DFT results

| formula | space group | system | experiment | functional | remark | result |
|---|---|---|---|---|---|---|
| γ-H4NBr | P4/nmm | under uniaxial strain of +1.5% in the [100] direction | unstrained H4NBr (phase II, disordered cubic (CsCl type), P-43m): highest zone-centre phonon = 3135 cm⁻¹ (single crystal, 300 K, F2 N-H stretch (nu3), highest Raman-active fundamental, Raman scattering) | r²SCAN+D3(BJ) | without LO-TO splitting | highest Γ-point phonon frequency 3268 cm⁻¹ |
| Nb2Mn3Ge | R-3m | - | - | GGA-PBEsol | without LO-TO splitting | highest Γ-point phonon frequency 398 cm⁻¹ |
| tetragonal GaRb2H5 | I4mm | - | - | GGA-PBEsol | - | lowest optical-branch frequency at the BZ center (negative for an imaginary mode) -276.9 cm⁻¹; average ε_∞ 3.164; long-wavelength refractive index n_∞ averaged over polarisation directions 1.779 |
| tetragonal SnAu2MgTe4 | I-4 | lattice fixed to that of MgAg2SnTe4 | - | TASK | doubtful: the gap is so narrow that the bands may be crossed or inverted | calculated minimum direct energy gap 0.049 eV |
| monoclinic NbYO4 | P2/c | under uniaxial strain of +2.4% in the [100] direction | unstrained NbYO4 (C2/c): optical gap = 4.4 eV (luminescence excitation spectrum) | HISS | - | calculated band-gap energy 5.86 eV |
| hexagonal Zn2Sc | P-62m | - | - | r²SCAN | - | volume 17.0 A^3/atom |
| tetragonal Cu3CdY2 | P4mm | - | - | HSE | - | calculated band-gap energy 0.00 eV |
| trigonal Al2MoHf3 | P-3m1 | - | - | MACE-MPA-0 (machine-learned potential) | - | volume 18.3 A^3/atom |
| monoclinic Bi3SbSe2Te4 | Pm | - | - | rVV10 | - | B_0 34 GPa |
| tetragonal HgBeGeSe4 | I-4 | - | - | GGA-PBEsol | - | volume 23.5 A^3/atom |
| trigonal PtZrVS6 | P3m1 | lattice fixed to that of HfZrPtS6 | - | LDA | - | net magnetic moment μ 0.12 μB per atom |
| orthorhombic ordered Ge0.5Si0.5O2 | Cmmm | sheared by +3% between the [001] and [100] axes | - | HSE | - | calculated band-gap energy 5.25 eV |